Calculated properties

Crystal	Case	Functional	Remark	E_ads of the unreacted molecule (negative = bound) [eV]	Reaction energy from separated reactants to separated products [eV]	Reaction energy from separated reactants to adsorbed products, before desorption [eV]	E_des of the gaseous product [eV]
Cl-covered Ge(111)	reaction H2(g) + Cl* → H* + HCl(g) (exchange with a surface group; the two bonds swap partners) at a surface Ge atom, 1.25 nm² cell	HSE06-D3(BJ)//r2SCAN+rVV10	not checked against measurements	-0.04	0.50	0.28	0.22